Calculated properties

Within HSE06, as a correction to r2SCAN+rVV10, a (010)-oriented AlGeLi3O5 surface (Pna21) is found to have an ionization energy I from DFT-HSE06 of 7.59 eV and a HSE06 electron affinity of 1.50 eV.
a (001)-oriented samarium oxyiodide surface (P4/nmm) was studied in HSE06, as a correction to r2SCAN+rVV10 (remark: 4f levels left out), where its ionization energy I from DFT-HSE06 equals 6.92 eV and its HSE06 electron affinity equals 2.36 eV.
a (010)-oriented wurtz-stannite CdGeLi2O4 surface was studied in HSE06, as a correction to r2SCAN+rVV10, where its ionization energy I from DFT-HSE06 equals 7.34 eV and its HSE06 electron affinity equals 3.15 eV.
Within HSE06, as a correction to r2SCAN+rVV10, a (010)-oriented BeCuGaSe3 surface (Cm) is found to have an ionization energy I from DFT-HSE06 of 5.35 eV and an electron affinity χ of the lowest-energy surface calculated with HSE06 of 3.37 eV.
Within HSE06, as a correction to r2SCAN+rVV10, a (01-12)-oriented delafossite copper tantalum nitride surface (remark: the crystal distorts in a learned potential) is found to have an ionization energy I from DFT-HSE06 of 5.59 eV and a HSE06 electron affinity of 4.07 eV.
a (110)-oriented uranyl molybdate surface (P21/c) was studied in HSE06, as a correction to r2SCAN+rVV10 (remark: about 0.9 eV less on a face of like energy), where its ionization energy I from DFT-HSE06 equals 9.71 eV and its HSE06 electron affinity equals 5.55 eV.
Within HSE06, as a correction to r2SCAN+rVV10, the (001) surface of Sm2O2Te (I4/mmm) (remark: about 1.8 eV less on a face of like energy; 4f levels left out) is found to have an ionization energy I from DFT-HSE06 of 6.49 eV and an electron affinity χ of the lowest-energy surface calculated with HSE06 of 4.34 eV.
Experimentally, HgTe (F-43m) has an ionisation energy of 5.5 eV (photoelectric threshold) and an electron affinity of 5.5 eV. Within HSE06, as a correction to r2SCAN+rVV10, a (10-10)-oriented cinnabar-type mercury telluride surface is found to have an ionization energy I from DFT-HSE06 of 4.95 eV and a HSE06 electron affinity of 4.11 eV.